First-principles data

We ran r2SCAN+U on NiTc2O8 (P213, cubic) and found that its V/N is 16.0 Å³ per atom.